DFT results

When the initial uptake of (1-ethyl-1,4-cyclohexadiene)(ethylbenzene)ruthenium after the inhibitor acetic acid (100 Pa; a full layer wherever it stays) on bare TiN(100) versus amorphous SiO2 with 4.1 OH per nm² (10 Pa precursor partial pressure) is calculated with transition-state theory on rev-vdW-DF2//r2SCAN+rVV10 (no better than guessing on published processes) (remark: this method missed its lab check on sticking probabilities; first steps on ideal surfaces, not a film's selectivity; one patch of a glass that a learned potential made; the reference surface relaxed to a lower form; the slab has a lower form; this approach missed its lab check on selectivity; uptake on SiO2 is rough; uptake on TiN(100) may be too low), the orders of magnitude in uptake-rate ratio, TiN(100) over SiO2, at 150 °C is -36.4.